DFT results

tantalum monoboride (Cmcm) by SOGGA -> electronic DOS in a window of about ±0.2 eV centered on the Fermi energy 0.206 states/eV per atom, Fermi velocity averaged over the Fermi surface 6.761 10⁵ m/s